* Li3GeF7 (space group Cm): DFT-HSE06 theoretical direct band gap 8.06 eV, theoretical energy gap including spin-orbit interaction 8.01 eV
* TlHgGaF6 (space group P312): DFT-HSE06 theoretical band gap 3.89 eV
* NbW3(PO4)6 (space group P1): r2SCAN+U d_NN(P–O) 1.49 Å, d_NN(W–O) 1.89 Å, d_NN(Nb–O) 1.95 Å
* YMo2Al4 (space group I4/mmm): DFT-r2SCAN Y 4d projected DOS at the Fermi level (states/eV per Y atom) 0.41, Mo 4d projected DOS at the Fermi level (states/eV per Mo atom) 1.00, Al 3p projected DOS at the Fermi level (states/eV per Al atom) 0.12
* Sr4SbAsN (space group Cmcm): r2SCAN+rVV10 local magnetic moment on N 0.41 μ_B
* tetradymite-type Sb2Te2Se (space group R-3m): r2SCAN+rVV10 band center ε_5p − E_VBM of occupied Te states -2.90 eV, Se 4p electron count per atom (filled states) 4.5, band center ε_4p − E_VBM of occupied Se states -3.24 eV
* SrLa2Pd4As4 (space group Pmmm): DFT-r2SCAN formation energy from the elements -1.13 eV per atom
* NaMnAsO4 (space group Pnma): r2SCAN+U AFM ordering temperature (T_N) 30 K, T_ord (mean field) 45 K, Weiss temperature -57 K, bandwidth of spin-wave excitations 5.1 meV, spin-wave velocity v_sw (maximum) 2.0 km s⁻¹, lowest spin-wave speed c_min 1.6 km s⁻¹